Calculations on the reaction CH3C(CH2)O* + O* → CH2C(CH2)O* + OH* on Ru(10-15) with optB88-vdW//rev-vdW-DF2 (remark: not checked against measurements) yield a ΔE$_{rxn}$ (species adsorbed separately) of 0.12 eV. With LAK on r2SCAN geometries, we obtain for an O atom (bonded to 3 Ga and 1 Zn; 3.10 Å from the defect) at an O vacancy holding two H (charge 0; as two H on metals; the missing O was bonded to 2 In, 1 Ga and 1 Zn; nearest metals Ga at 2.1 Å, In at 2.2 Å, Zn at 2.3 Å, In at 2.5 Å and Zn at 3.2 Å) in InGaZnO$_4$ with an amorphous structure (remark: such values missed their lab check; a learned potential made the glass) a C_Q(¹⁷O) of 2.14 MHz. Calculations on perovskite-structured LaScO$_3$ (unstressed Pnma phase) with r2SCAN+rVV10 (remark: not checked against measurements) yield a ⟨La–X⟩ bond length of 2.518 Å, a shortest nearest-neighbour bond length at La sites of 2.380 Å, an effective CN of La atoms of 6.6, a largest lanthanum shift from the ideal position of 0.26 Å, a ⟨Sc–X⟩ bond length of 2.098 Å and a shortest nearest-neighbour bond length at Sc sites of 2.091 Å. With PBE0-D3(BJ), we obtain for the gas-phase reaction PH2(NCO) → PH + HNCO a size of the imaginary frequency along the reaction coordinate at the transition state of 663 cm-1, a d$_{TS}$(P-H), breaking bond of 1.817 Å, a d$_{TS}$(P-N), breaking bond of 1.913 Å and a N-H distance of the forming bond at the TS of 1.107 Å. With ωB97M-V//ωB97X-D3(BJ), we obtain for the gas-phase dissociative ionization e⁻ + GaCl2(dmp) → GaCl2 + dmp⁺ (rearranged) + 2 e⁻ (dmp: 3-dimethylaminopropyl) (remark: not checked against measurements) a thermochemical threshold at 0 K of 9.11 eV. With DD-r2SCAN, we obtain for the H$_{i}$-H$_{i}$ associate in zinc-blende ZnSe in F$\bar{4}$3m (energetically preferred configuration in each charge state) (remark: not checked against measurements) an algebraically smallest eigenvalue of P$_{ij}$, the elastic dipole tensor, in the 0 charge state (positive if the crystal expands) of 2.4 eV, a middle principal value of the elastic dipole tensor P$_{ij}$ at q = 0 (positive = expands the crystal) of 2.9 eV and an elastic dipole tensor, max. principal value (q = 0, > 0 for expansion) of 2.9 eV. Calculations on gaseous Cu(CO)2⁻ (triplet, anion of: dicarbonylcopper) with B2GP-PLYP-D3(BJ)//ωB97X-D3(BJ) (remark: the singlet is spin-contaminated, so the true gap is probably about twice this) yield an electronic energy of the singlet state with respect to the triplet state of 0.44 eV. With r2SCAN, we obtain for polar orthorhombic (Pca21) ZrO$_2$ with Sc on 6.25% of the cation sites and compensating vacancies on 1.56% of the O sites ((001)-oriented film, ε = +1% (biaxial), one Zr$_{30}$Sc$_2$O$_{63}$ special quasirandom structure, monodomain, x1 along the long cell axis, x3 along P referenced to fluorite) (remark: not checked against measurements) a piezoelectric charge constant d$_{33}$,f of a clamped film, perpendicular to the film plane of -4.40 pm/V. With ωB97M-V/C-PCM//B3LYP-D4 with no outer waters, we obtain for the aqueous equilibrium [Ni(H2O)6]²⁺ + C6H4N3⁻ ⇌ [Ni(C6H4N3)(H2O)5]⁺ + H2O (ligand, in any protonation state: benzotriazole) (remark: the same calculation in ωB97M-V/SMD missed its lab check) a log10 of the stability constant at 25 °C of 10.0. With scalar-relativistic r2SCAN, we obtain for the neon–zinc neutral-atom pair in isolation (lowest state found, a positive value means Zn is the positive end of the dipole) a dipole moment μ at an interatomic distance of 0.15 Å of -4.55 D, a dipole moment μ at an interatomic distance of 0.2 Å of -4.18 D, a dipole moment μ at an interatomic distance of 0.25 Å of -3.61 D, a dipole moment μ at an interatomic distance of 0.3 Å of 0.36 D, a dipole moment μ at an interatomic distance of 0.35 Å of 1.16 D and a dipole moment μ at an interatomic distance of 0.4 Å of 1.75 D. With LAK on r2SCAN geometries, we obtain for an O atom (neighbours Ga at 1.84 Å (which has 5 O), Ga at 1.84 Å (4 O), Ga at 2.07 Å (4 O); 2.46 Å from the defect) at an O vacancy holding one H (charge -1; as H on metal; the missing O was bonded to 3 Ga; nearest metals Ga at 1.5 Å, Ga at 1.7 Å, Ga at 1.9 Å, Ga at 3.3 Å and Ga at 3.5 Å) in amorphous Ga-Zn oxide (Ga:Zn = 5:1) (remark: such values missed their lab check; a learned potential made the glass; metals trap two of the electrons, and in HSE06 such forms are almost never as stable as charge +1) a C_Q(¹⁷O) of 4.96 MHz and a η (EFG) of 0.76. With PBEsol, we obtain for the Σ99 (771)[1-10] symmetric tilt grain boundary in diamond-cubic Ge (remark: not checked against measurements; a lower structure may exist; may depend on the cell's size) a W$_{sep}$ of 1.81 J m⁻². With r2SCAN, we obtain for F at the Σ9 (221)[1-10] symmetric tilt grain boundary in bcc Mo (one solute atom per 0.89 nm²) (remark: not checked against measurements) an E$_{seg}$^FS (substitutional site in bulk Mo → most stable site on either fracture surface, negative = bound) of -5.88 eV. With HSE06, we obtain for a Ga dangling bond (backed by three N) with Si in place of the Ga near the interface of SiO2 on the polar faces of GaN (0.7 Å deep in GaN, interface 1, Ga-face (0001) GaN/SiO$_2$) (remark: one site in one model; shallow levels aren't counted) a stable defect charge at E$_F$ − E$_V$ = 0, with E$_V$ that of GaN of 2 e and a lowest-energy charge state with the Fermi level at the GaN CBM of 0.00 e. With r2SCAN on r2SCAN+rVV10 geometries, we obtain for an Al atom (in C4H10AlO; bonded to O and C, and to Si of the surface) of reacted AlMe2(OiPr) (split into C4H10AlO (on Si) and CH3 (on Si)) on clean Si(100)-p(2×2) surface with asymmetric dimers (coverage = 0.85/nm2) (remark: other products may be lower) an initial-state Bader charge of Al (no core hole) of 2.12 e, a net Bader charge of the core-ionized aluminum atom, core-hole charge included of 1.26 e and an extra electrons in the adsorbate's Bader volumes with the core hole relative to the ground state (overestimate of charge transfer) of 1.48. Calculations on the gas-phase reaction GaCl2Br → GaCl2 + Br with a collision-limit estimate on ωB97M-V//PBE0-D3(BJ) (remark: not checked against measurements) yield a common logarithm of an upper bound on the high-pressure-limit rate constant in s⁻¹ at 200 °C of -20.2, a common logarithm of an upper bound on the high-pressure-limit rate constant in s⁻¹ at 300 °C of -13.8 and a common logarithm of an upper bound on the high-pressure-limit rate constant in s⁻¹ at 400 °C of -9.3. With transition-state theory on PBE0-D3(BJ), we obtain for the gas-phase reaction Ti(NMe2)3(OiPr) → Ti(NMe2)3(OH) + propene (remark: not checked against measurements) a common logarithm of the unimolecular rate coefficient in the high-pressure limit (s⁻¹), 200 °C of -15.5, a common logarithm of the unimolecular rate coefficient in the high-pressure limit (s⁻¹), 300 °C of -10.4 and a common logarithm of the unimolecular rate coefficient in the high-pressure limit (s⁻¹), 400 °C of -6.8. With harmonic transition-state theory on r2SCAN+rVV10//rev-vdW-DF2, we obtain for the reaction CH3NH2* → CH2NH2* + H* on Al-terminated RuAl(100) (remark: the same calculation in rev-vdW-DF2 missed its lab check on barriers; the program warned about an electronic state) a log10 of the forward rate constant in s⁻¹ at 200 °C of -2.4, a log10 of the forward rate constant in s⁻¹ at 300 °C of 0.2 and a log10 of the forward rate constant in s⁻¹ at 400 °C of 2.0. With transition-state theory on HSE06-D3(BJ)//r2SCAN+rVV10, we obtain for the reaction O-H* + Mo(NMe2)4 → O-Mo(NMe2)3* + HNMe2 (Mo(NMe2)4 = tetrakis(dimethylamido)molybdenum) at a full inhibitor layer of (dimethylamino)trimethylsilane (bound by SiMe3(NMe2) + H* → SiC3H9* + C2H7N; 2.8 per nm²) on amorphous SiO$_2$ with 4.1×10¹⁴ OH/cm² (10 Pa gas pressure, 1.45 nm² cell) (remark: not checked against measurements; from a constrained structure, not a true saddle; one patch of a glass that a learned potential made; the slab has a lower form; with estimated vibrations) a lg(r$_{net}$ / s⁻¹) per site, competing pathways excluded, T = 150 °C of -31.0, a lg(r$_{net}$ / s⁻¹) per site, competing pathways excluded, T = 250 °C of -26.1 and a lg(r$_{net}$ / s⁻¹) per site, competing pathways excluded, T = 350 °C of -22.6. With B3LYP-D4/C-PCM, we obtain for Si-Si cleavage by HF$_2$⁻(aq) in silicon modeled as the SiH$_3$-SiH$_3$ cluster (3 additional explicit H₂O, etchant at 1 mol L⁻¹, associative reaction path) (remark: this method missed its lab check) a free-energy increase ΔG at 25 °C between the two states identified by ωB97M-V as setting the barrier of 113.1 kJ/mol. Calculations on the aqueous GeH(GeH$_3$)$_2$–H + H2O reaction (Ge–H cleavage, germanium cluster model) (direct reaction in pure water with 2 more waters included explicitly, no intermediate adduct) with ωB97M-V/C-PCM//B3LYP-D4 (remark: this method missed its lab check; the change with temperature is unreliable; ωB97M-V's barriers for Ge and SiGe are far above those from measured etch rates) yield a per-bond log10 TST rate (rate in s⁻¹) in water alone at T = 80 °C of -27.3 and a per-bond log10 TST rate (rate in s⁻¹) in water alone at T = 160 °C of -21.4. Calculations on thermal ALD of CoAl on Al/Co-terminated CoAl(110) from Co(CH2CHCH2)(CO)3, then Al(CH3)3, then H2 (doses: 10 Pa for 2 s then 100 Pa for 10 s then 100 Pa for 10 s, with 5 s purges) with a mean-field microkinetic model on rev-vdW-DF2 (worse than guessing on published processes) (remark: this model missed its lab check; growth from the precursor alone may be false; the model has no sink for the precursor's carbon, so any that stays limits growth; unlimited, CVD-like growth from an endless supply of gas, off the film's composition, with solid C favoured; the amount may depend on the film's assumed reach; the co-reactant alone keeps depositing its own metal) yield a net Al growth per cycle at 400 °C of 71 atoms/nm² and a net Co growth per cycle at 400 °C of 4.7 atoms/nm². Calculations on the gas-phase dissociation RhCp(N2) → RhCp + N2 with PBE0-D3(BJ)//ωB97X-D3(BJ) (remark: not checked against measurements; a ground state's spin is unsure) yield a BDE at 0 K of 0.92 eV. With r2SCAN, we obtain for the N-O pair (interstitial N and interstitial O) in CuAl$_2$ in I4/mcm (θ-phase supercell with 96 lattice sites) (remark: not checked against measurements) a binding energy E$_b$ in the most energetically favorable arrangement identified (positive values indicate attraction) of 0.150 eV.